ordered BSe0.5S0.5 (space group R3m, no. 160); rev-vdW-DF2; volume 15.0 Å^3/atom